Within r2SCAN+rVV10, Bi2La4AsP (P2/m) is found to have an avg. Bader charge (La) of 1.62 e, an avg. Bader charge (Bi) of -1.49 e, an avg. Bader charge (As) of -1.71 e and an avg. Bader charge (P) of -1.77 e. InTl2KF6 (I4/m) was studied in r2SCAN, where its avg. Bader charge (K) equals 0.89 e, its avg. Bader charge (Tl) equals 0.88 e, its avg. Bader charge (In) equals 2.17 e and its avg. Bader charge (F) equals -0.80 e.